[GFN1-xTB (tight binding)] NbW7 (Im-3m): volume per atom = 17 Å³ per atom
[r²SCAN] intermetallic NbTaMo2 (Fm-3m), same cell size and shape as NbWMo2: λ = 0.266, electron mean free path at 300 K = 16.93 nm
[GGA-PBEsol] tin lead telluride (SnPb3Te4) (Pm-3m): enthalpy of formation = -0.3 eV atom⁻¹
[GW (G0W0@PBE)] rock-salt rubidium bromide (Fm-3m): calculated smallest direct gap = 7.004 eV [measured: band gap = 7.4 eV (rocksalt)]